## Ta3NbGe2Se2 [C2]
DFT (PBE) results
volume per atom: 17.7 Å³ per atom

## In3P2As [P3m1], (11-20) surface, 6.4 Å film
r2SCAN meta-GGA results
E_vac − E_VBM: 5.32 eV